First-principles data

r²SCAN+D3(BJ) run on La6SiC2I6 in No. 12 finished: average distance from the La site to its 7 nearest neighbors = 3.157 Å